Calculated properties

[DFT-PBEsol] ZnNi₂Sc₂ [#71], under biaxial strain of -2.25% in the (010) plane: volume per atom = 15 Å3/atom
[r²SCAN+D3(BJ)] Y2SeO5 [Aem2]: crystallographic density D_x = 4.911 g/cm³, mean nearest-neighbor separation = 1.916 Å, lattice constant a = 10.67 Å, unit-cell edge length b = 15.87 Å, c = 5.380 Å, average first-shell bond length around the Y site = 2.177 Å
[DFT-r2SCAN] LiAg4 [Immm]: crystallographic density D_x = 8.667 g/cm³, mean nearest-neighbor separation = 2.819 Å, lattice constant a = 2.887 Å, unit-cell edge length b = 4.066 Å, c = 14.31 Å, average distance from the Li site to its 12 nearest neighbors = 2.859 Å
[DFT-r2SCAN] MgSiCo₂ [#225]: volume per atom = 11 Å3/atom